DFT results

[r²SCAN+D3(BJ)] C3S8 (P-1), under 3 GPa pressure: longest distance from S to its first shell of neighbours = 2.066 Å, change in volume = -13.30 %
[PBEsol] Pt3S3TeSe2 (Cm), +1.6% isotropic strain within the (001) plane: longest distance from S to its first shell of neighbours = 2.455 Å, strain normal to the (001) plane = -0.142 %
[rev-vdW-DF2] SnMoS4 (Pmma), +0.8% isotropic strain within the (010) plane: longest distance from S to its first shell of neighbours = 2.711 Å, strain normal to the (010) plane = -0.372 %
[HSE06] wurtzite-stannite Cu2CdGeS4 (Pmn21), +0.8% uniaxial strain along [001]: longest distance from S to its first shell of neighbours = 2.562 Å, mean transverse strain = -0.201 %
[r²SCAN+D3(BJ)] CuS2C2O6F6 (P-1), uniaxially strained by -1% along [010]: longest distance from S to its first shell of neighbours = 1.461 Å, mean transverse strain = 0.190 %
[HSE06] Ca4GeTe2S3 (C2), uniaxially strained by -0.8% along [100]: longest distance from S to its first shell of neighbours = 3.058 Å, mean transverse strain = 0.164 %
[r2SCAN] SnGe6Se3S2Te2 (Imm2), under 1 GPa pressure: longest distance from S to its first shell of neighbours = 3.202 Å, change in volume = -2.778 %
[r²SCAN+rVV10] SnMoS2Se2 (Pm), under 2 GPa pressure: longest distance from S to its first shell of neighbours = 2.398 Å, change in volume = -5.332 %
[r²SCAN+D3(BJ)] C12H12S4 (P21/c), under 4 GPa pressure: longest distance from S to its first shell of neighbours = 1.758 Å, change in volume = -14.65 %
[HSE06+D3] Ga2SeS (Cm), uniaxially strained by -3% along [100]: longest distance from S to its first shell of neighbours = 2.368 Å, mean transverse strain = 2.380 %
[HSE06+D3] C2H4S2 (Pna21), under 1.5 GPa pressure: longest distance from S to its first shell of neighbours = 1.629 Å, change in volume = -14.25 %
[r2SCAN] Cu2C3S3 (P-1), under 3 GPa pressure: longest distance from S to its first shell of neighbours = 1.747 Å, change in volume = -5.496 %
[HSE06] In5As3S3 (Pmm2): longest distance from S to its first shell of neighbours = 2.558 Å
[r2SCAN] InCuPbS3 (Cmcm): longest distance from S to its first shell of neighbours = 2.867 Å
[HSE06] AuAgS4 (P2/c), +3% isotropic strain within the (001) plane: longest distance from S to its first shell of neighbours = 2.038 Å, strain normal to the (001) plane = -1.838 %
[HSE06] Pt8SeS7 (P1): longest distance from S to its first shell of neighbours = 2.369 Å
[r²SCAN+D3(BJ)] Co2S (Cmcm), under 2 GPa pressure: longest distance from S to its first shell of neighbours = 2.155 Å, change in volume = -3.001 %
[HSE06+D3] S (C2/c), under 8 GPa pressure: longest distance from S to its first shell of neighbours = 2.048 Å, change in volume = -31.69 %
[r2SCAN] In2BiS4 (Imma), uniaxially strained by +4.5% along [010]: longest distance from S to its first shell of neighbours = 2.839 Å, mean transverse strain = -2.112 %
[r²SCAN+D3(BJ)] thiourea (CH4N2S) phase VI (Pnma), under 3 GPa pressure: longest distance from S to its first shell of neighbours = 1.706 Å, change in volume = -13.28 %
[HSE06+D3] As2S3 (P-1), uniaxially strained by +0.5% along [010]: longest distance from S to its first shell of neighbours = 2.264 Å, mean transverse strain = -0.109 %
[r²SCAN+D3(BJ)] TiPt3S3Te4Se (Cm), +1.6% isotropic strain within the (100) plane: longest distance from S to its first shell of neighbours = 2.456 Å, strain normal to the (100) plane = -2.316 %
[r2SCAN] AgHgSI (Pmma): longest distance from S to its first shell of neighbours = 2.542 Å
[HSE06] Li4SiGeS6 (Cm), -1.5% isotropic strain within the (001) plane: longest distance from S to its first shell of neighbours = 2.501 Å, strain normal to the (001) plane = 0.976 %